DFT results

Calculations on NbP [P-6m2] with r2SCAN yield a formation energy per atom of -1.1 eV/atom.

With PBE, we obtain for FeVO<sub>4</sub> [No. 63] a formation energy per atom of -1.9 eV/atom. Experiment gives FeVO4 (P-1) a formation enthalpy of -277.72 kcal/mol (298 K).

With MACE-MPA-0+D3(BJ) (machine-learned potential), we obtain for ScAlN2 [I41/amd] a formation energy per atom of -1.7 eV/atom.

Calculations on Ti4PdNi3Si4 [Pm] with r2SCAN yield a formation energy per atom of -0.9 eV/atom.

Calculations on In2AlN2As [P3m1] with PET-OMat-S (machine-learned potential) yield a formation energy per atom of -0.1 eV/atom.

With r2SCAN, we obtain for TiZrCu [No. 107] a formation energy per atom of -0.1 eV/atom.

Calculations on ordered In<sub>0.2</sub>Ga<sub>0.8</sub>P [No. 82] with PBE (remark: doubtful: it includes the strain energy of another functional's geometry) yield a formation energy per atom of -0.4 eV/atom.

With rSCAN, we obtain for BaSrTa2O6 [P4/mmm] (remark: doubtful: it includes the strain energy of another functional's geometry) a formation energy per atom of -3.2 eV/atom.